Calculated properties

compound  system  theory  remark  (+1/0) charge transition level above the a-HfO₂ VBM [eV]
near-interfacial H_i defect in an a-HfO₂/a-SiO₂ stack  amorphous SiO₂ layer, 0.4 Å away from interface 2, bonded to 1 oxygen when the charge is +1 and to 1 silicon when it is -1  HISS  one site in one model; a metastable level in HSE06; the H stays a proton, with its electrons on the stack's own atoms; the same calculation in HSE06 missed its lab check  5.80